Simulation summary

## low-density amorphous structure of InGaZnO4 at 5.24 grams per cubic centimetre, Ga atom (neighbours O at 1.85, 1.87, 1.96 and 2.11 Å; H at 1.61 Å; nearest metal Ga at 2.72 Å; 1.61 Å from the defect) at interstitial H (charge -1; as H on metal; nearest metals Ga at 1.6 Å, Ga at 1.8 Å, Ga at 2.6 Å, Zn at 2.7 Å and Zn at 3.4 Å)
r2SCAN ΔSCF results
remark: not checked against measurements; a learned potential made the glass; usually not the lowest form at this charge; without the cell's charged background, about 0.2 eV higher per unit of positive charge
core-electron binding energy shift ΔCEBE of Ga 2p from the Ga mean in the defect-free film: -0.25 eV